compound & symmetry & system & functional & result \\
\hline
Sn2HfSiO6 & R3, no. 146 & -3% (0001) biaxial strain & r2SCAN+rVV10 & lattice constant a 4.913 Å; lattice constant c 20.98 Å; density 6.133 g/cm³; mean distance to the nearest neighbour 1.876 Å; shortest distance from Sn to its first shell of neighbours 2.110 Å; longest distance from Sn to its first shell of neighbours 2.115 Å \\
Ag5Al & P4/mmm & at 1.5 GPa & r2SCAN & lattice constant a 2.901 Å; lattice constant c 11.89 Å; density 9.396 g/cm³; mean distance to the nearest neighbour 2.821 Å; shortest distance from Ag to its first shell of neighbours 2.759 Å; longest distance from Ag to its first shell of neighbours 2.919 Å \\